Formula	Symmetry	System	Functional	Remark	Result
CHCHCCCHCHCC* dissociation to CCHCCCHCHCC* + H* at the (100) surface of rhodium	-	-	harmonic transition-state theory on rev-vdW-DF2	this method missed its lab check on barriers	decadic logarithm of the forward rate coefficient in s⁻¹ at 200 °C 6.9; decadic logarithm of the forward rate coefficient in s⁻¹ at 300 °C 8.1; decadic logarithm of the forward rate coefficient in s⁻¹ at 400 °C 8.9; log10 of the reverse rate constant in s⁻¹ at 300 °C, per site at unit coverages 7.4
TiSi	Pnma, orthorhombic	vacancy-mediated migration of Nb, replacing titanium, paired with a titanium vacancy, axes b < c < a, rich limits from the pure elements or spontaneous vacancy formation, competing compounds not considered	PBEsol on r²SCAN geometries	the same calculation in r2SCAN missed its lab check; diffusion in real samples may be far faster	Ti-rich activation energy for diffusion via equilibrium vacancies 7.22 eV; Si-rich activation energy for diffusion via equilibrium vacancies 5.51 eV
the reaction Hf(N(CH3)2)3(Cp)* → Hf(CH3NCH2)(N(CH3)2)2(Cp)* + H* on Si-terminated HfSi(210) (axes b < c < a)	-	-	rev-vdW-DF2	this method puts whole depositions too far uphill	ΔrE for separately adsorbed species -0.43 eV
monoclinic HfO2	P21/c, monoclinic	complex formed by a Nb-on-Hf substitution and a Si-on-Hf substitution, charge -1, spin 1, about C1 symmetry, nucleus: O with 3 Hf at 2.11 to 2.24 Å and 1 Nb at 2.22 Å, 2.22 Å from the atom with the most spin	PBEsol on HSE06 geometries	-	¹⁷O isotropic hyperfine coupling constant 1.36 MHz; anisotropic ¹⁷O hyperfine coupling constant b (A∥ = a + 2b) 1.83 MHz; ¹⁷O quadrupolar coupling constant CQ -0.91 MHz; Voronoi spin population of the atom 0.073 electrons